{"compound": "CdHg4STe4(0 1 0) surface", "space_group": "Imm2, orthorhombic", "system": "11.3 Å film", "method": "r2SCAN", "mean distance to the nearest neighbour [Å]": 2.713, "distance between the film's outermost nuclei [Å]": 9.461, "shortest distance between two atoms [Å]": 2.632}
{"compound": "Ag4In2Zn(1 0 0) surface", "space_group": "C2/m, monoclinic", "system": "5.8 Å film", "method": "r2SCAN+D3(BJ)-ATM", "surface energy [J/m²]": 0.90}
{"compound": "AlAu2(1 0 0) surface", "space_group": "Pnma, orthorhombic", "system": "10.2 Å film", "method": "r2SCAN", "remark": "doubtful: it includes the strain energy of another functional's geometry", "surface energy [J/m²]": 1.16}
{"compound": "GeSi10Sn3", "space_group": "Cm, monoclinic", "system": "bismuth at the silicon position (BiSi) (site 9 of 10), 1 in 50", "method": "optPBE-vdW", "density of states within about 0.4 eV of the Fermi level [states/eV per atom]": 0.140}
{"compound": "Ca4Co3NiO4", "space_group": "Fmmm", "method": "r2SCAN", "remark": "doubtful: it includes the strain energy of another functional's geometry", "energy of mixing from CaNiO and CaCoO in the P42/mmc structure [meV/atom]": 14.23}
{"compound": "NbS8TaW2", "space_group": "P-6m2, hexagonal", "method": "r2SCAN+D3(BJ)", "lattice constant a [Å]": 3.244, "lattice constant c [Å]": 24.56}
{"compound": "Au3Pd7(1 0 0) surface", "space_group": "C2/m, monoclinic", "system": "14.0 Å film", "method": "optB88-vdW", "density of states within about 0.2 eV of the Fermi level [states/eV per atom]": 1.286}
{"compound": "C15 Cr2Nb", "space_group": "Fd-3m, cubic", "system": "scandium at the niobium position (ScNb), 1 in 8", "method": "rev-vdW-DF2", "density of states within about 0.4 eV of the Fermi level [states/eV per atom]": 0.980}
{"compound": "Ca2GaZn7", "space_group": "P-4m2, tetragonal", "method": "PBEsol", "energy of formation [eV per atom]": -0.25}
{"compound": "Al2CoCuRu2", "space_group": "P4/mmm, tetragonal", "method": "r2SCAN", "lattice constant a [Å]": 2.896, "lattice constant c [Å]": 8.903, "density [g/cm³]": 8.418, "mean distance to the nearest neighbour [Å]": 2.515, "shortest distance between two atoms [Å]": 2.480}
{"compound": "Zn2In2S5", "space_group": "R3m", "system": "Ga substituting for Zn (site 1 of 2), 1 in 8", "method": "PET-OMat-S+D3(BJ) (machine-learned potential)", "substitution energy [eV]": 0.99}
{"compound": "CrNaSe2(11-20) surface", "space_group": "R3m, rhombohedral", "system": "7.4 Å film", "method": "PBEsol", "largest spin moment on one atom [μB]": 2.980}